crystal; space group; system; theory; remark; result
Ni; Fm3̄m; stretched along [100], otherwise unconstrained; PBEsol; past the first instability in PBEsol; "dilatation at 30% applied strain in tension 15.1 %; dilatation at 32.5% applied strain in tension 16.7 %; dilatation at 35% applied strain in tension 18.4 %; dilatation at 37.5% applied strain in tension 20.1 %; dilatation at 40% applied strain in tension 21.9 %; dilatation at 42.5% applied strain in tension 23.6 %"
NbAl3; I4/mmm; D022 structure, in uniaxial strain normal to (001), lateral lattice held; r2SCAN; past the first instability in r2SCAN; "dilatation at 18% applied strain in tension 18.0 %; dilatation at 21% applied strain in tension 21.0 %; dilatation at 24% applied strain in tension 24.0 %; dilatation at 27% applied strain in tension 27.0 %; dilatation at 30% applied strain in tension 30.0 %"
ZnTe; F4̄3m; under (111)[112̄] shear, all other stress components relaxed; r2SCAN; -; "change in volume when sheared to 1.4% strain 0.0 %; change in volume when sheared to 3.5% strain -0.1 %; change in volume when sheared to 7% strain -0.1 %; change in volume when sheared to 10.5% strain -0.2 %; change in volume when sheared to 14% strain -0.5 %; change in volume when sheared to 17.5% strain -0.8 %"
BaF₂; Fm3̄m; C1 (fluorite) structure, fully relaxed tensile deformation in the [111] direction; r2SCAN; -; "dilatation at 1% applied strain in tension 0.4 %; dilatation at 2.5% applied strain in tension 1.0 %; dilatation at 5% applied strain in tension 2.0 %; dilatation at 7.5% applied strain in tension 3.2 %; dilatation at 10% applied strain in tension 4.4 %; dilatation at 12.5% applied strain in tension 5.9 %"
NbN; Fm3̄m; stretched along [211], otherwise unconstrained; r2SCAN; in r2SCAN the structure is unstable, or nearly so, even before it's strained; "dilatation at 15% applied strain in tension 3.4 %; dilatation at 17.5% applied strain in tension 4.4 %; dilatation at 20% applied strain in tension 5.5 %; dilatation at 22.5% applied strain in tension 6.8 %; dilatation at 25% applied strain in tension 8.1 %; dilatation at 26.2% applied strain in tension 8.8 %"
W₅Si₃; I4/mcm; W₅Si₃ structure, sheared on the (010) plane in the [001] direction, all other stresses zero; r2SCAN; -; "change in volume when sheared to 1.4% strain 0.0 %; change in volume when sheared to 3.5% strain 0.1 %; change in volume when sheared to 7% strain 0.3 %; change in volume when sheared to 10.5% strain 0.6 %; change in volume when sheared to 14% strain 1.0 %; change in volume when sheared to 17.5% strain 1.5 %"
BAs; F4̄3m; stretched along [221], otherwise unconstrained; r2SCAN; -; "dilatation at 15% applied strain in tension 12.3 %; dilatation at 17.5% applied strain in tension 14.6 %; dilatation at 20% applied strain in tension 16.9 %"
CdTe; F4̄3m; under (110)[11̄0] shear, all other stress components relaxed; r2SCAN; past the first instability in r2SCAN; "change in volume when sheared to 49% strain -9.8 %; change in volume when sheared to 52.5% strain -11.0 %; change in volume when sheared to 56% strain -12.2 %; change in volume when sheared to 59.5% strain -13.4 %; change in volume when sheared to 61.3% strain -13.9 %; change in volume when sheared to 63% strain -14.3 %"
CoAl; Pm3̄m; stretched along [100], otherwise unconstrained; r2SCAN; "run without spin, though a magnetic state lies lower at the highest stress; past the first instability in r2SCAN"; "dilatation at 42.5% applied strain in tension 15.8 %; dilatation at 45% applied strain in tension 17.2 %; dilatation at 47.5% applied strain in tension 18.7 %; dilatation at 50% applied strain in tension 20.2 %; dilatation at 52.5% applied strain in tension 21.6 %; dilatation at 55% applied strain in tension 23.3 %"
RuSi; Pm3̄m; sheared along [001] on (110) with all other stress components relaxed to a constant 2 GPa hydrostatic tension, stress and strain in excess of their hydrostatic values; r2SCAN; past the first instability in r2SCAN; "change in volume when sheared to 14% strain 1.6 %; change in volume when sheared to 17.5% strain 2.5 %; change in volume when sheared to 21% strain 3.4 %; change in volume when sheared to 24.5% strain 4.4 %; change in volume when sheared to 28% strain 5.4 %; change in volume when sheared to 31.5% strain 6.5 %"
BN; P6₃mc; wurtzite-type, stretched along [0001] with transverse and shear stresses relaxed to zero; r2SCAN; -; dilatation at 12.5% applied strain in tension 10.6 %
VSi₂; P6₂22; C40 structure, uniaxial tension along [21̄1̄0], all other stress components relaxed; r2SCAN; run without spin, though a magnetic state lies lower at the highest stress; "dilatation at 1% applied strain in tension 0.7 %; dilatation at 2.5% applied strain in tension 1.9 %; dilatation at 5% applied strain in tension 3.8 %; dilatation at 7.5% applied strain in tension 5.7 %; dilatation at 10% applied strain in tension 7.7 %; dilatation at 12.5% applied strain in tension 9.6 %"
Ru; P6₃/mmc; periodically ordered alloy containing 1 Y_Ru per 16 Ru lattice sites, charge-neutral Ru₁₅Y cell with P6̄m2 symmetry, under [0001] uniaxial tensile stress, remaining stresses zero; r2SCAN; run without spin, though a magnetic state lies lower at the highest stress; "dilatation at 1% applied strain in tension 0.5 %; dilatation at 2.5% applied strain in tension 1.3 %; dilatation at 5% applied strain in tension 2.7 %; dilatation at 7.5% applied strain in tension 4.2 %; dilatation at 10% applied strain in tension 5.7 %; dilatation at 12.5% applied strain in tension 7.2 %"
WC; P6̄m2; WC structure, uniaxial tensile stress along [21̄1̄0] superimposed on a constant 2 GPa hydrostatic tension, stress and strain measured from the hydrostatically prestressed state; r2SCAN; -; "dilatation at 15% applied strain in tension 8.1 %; dilatation at 17.5% applied strain in tension 9.2 %; dilatation at 20% applied strain in tension 10.4 %; dilatation at 22.5% applied strain in tension 11.4 %; dilatation at 25% applied strain in tension 11.8 %; dilatation at 27.5% applied strain in tension 12.3 %"
KTaO₃; Pm3̄m; cubic perovskite, (001)[110] shear, remaining stress components relaxed; r2SCAN; -; "change in volume when sheared to 1.4% strain 0.0 %; change in volume when sheared to 3.5% strain 0.0 %"
GaSb; F4̄3m; under (001)[100] shear, all other stress components relaxed; r2SCAN; -; "change in volume when sheared to 1.4% strain 0.0 %; change in volume when sheared to 3.5% strain 0.1 %; change in volume when sheared to 7% strain 0.1 %; change in volume when sheared to 10.5% strain 0.3 %; change in volume when sheared to 14% strain 0.4 %; change in volume when sheared to 17.5% strain 0.6 %"
AlP; F4̄3m; stretched along [110], otherwise unconstrained; r2SCAN; -; "dilatation at 15% applied strain in tension 5.5 %; dilatation at 17.5% applied strain in tension 6.0 %; dilatation at 20% applied strain in tension 6.3 %; dilatation at 22.5% applied strain in tension 6.4 %; dilatation at 25% applied strain in tension 6.2 %; dilatation at 27.5% applied strain in tension 5.0 %"
Mo; Im3̄m; periodically ordered alloy containing 1 Pd_Mo per 16 Mo lattice sites, charge-neutral Mo₁₅Pd cell with Pm-3m symmetry, uniaxial tensile loading along [100], all other stress components relaxed to zero; r2SCAN; -; "dilatation at 12.5% applied strain in tension 4.1 %; dilatation at 15% applied strain in tension 4.3 %"
CuPd; Pm-3m; in tension along [111], other stresses relaxed; r2SCAN; past the first instability in r2SCAN; "dilatation at 10% applied strain in tension 4.7 %; dilatation at 12.5% applied strain in tension 5.7 %; dilatation at 15% applied strain in tension 6.8 %; dilatation at 17.5% applied strain in tension 7.7 %; dilatation at 20% applied strain in tension 8.7 %; dilatation at 22.5% applied strain in tension 9.6 %"
Fe; Im3̄m; under (110)[001] shear, all other stress components relaxed; PBEsol; -; change in volume when sheared to 21% strain 3.5 %
ZrO₂; P2₁/c; monoclinic baddeleyite phase, a < b < c, β = 99°, sheared on the (110) plane in the [001] direction, other stresses relaxed to zero; r2SCAN; -; change in volume when sheared to 13.1% strain -0.5 %
CoFe; Pm-3m; in tension along [110], other stresses relaxed; PBEsol; past the first instability in PBEsol; "dilatation at 15% applied strain in tension 8.3 %; dilatation at 17.5% applied strain in tension 9.9 %; dilatation at 20% applied strain in tension 11.4 %; dilatation at 22.5% applied strain in tension 13.1 %; dilatation at 25% applied strain in tension 14.9 %; dilatation at 27.5% applied strain in tension 16.3 %"
CaO; Fm3̄m; stretched along [111], otherwise unconstrained; r2SCAN; -; "dilatation at 15% applied strain in tension 10.9 %; dilatation at 17.5% applied strain in tension 13.1 %"
SnS2; P-3m1; 1T polytype, in tension along [0001], other stresses relaxed; r2SCAN+rVV10; -; "dilatation at 1% applied strain in tension 0.9 %; dilatation at 2.5% applied strain in tension 2.2 %; dilatation at 5% applied strain in tension 4.5 %; dilatation at 7.5% applied strain in tension 6.9 %; dilatation at 8.8% applied strain in tension 8.1 %; dilatation at 9.4% applied strain in tension 8.7 %"